Calculated properties

[PET-OMat-S (machine-learned potential)] Li3NbS4 (P-43m): polycrystalline P-wave velocity = 3.328 km/s, transverse elastic wave velocity in the polycrystal = 1.877 km/s, Debye temperature Θ_D from the average sound velocity = 204.3 K